Calculated properties

BaMgPd (Cmcm); r²SCAN+rVV10; wavelength (dip in reflectance) 560 nm; reflectance (dip in reflectance) 47 %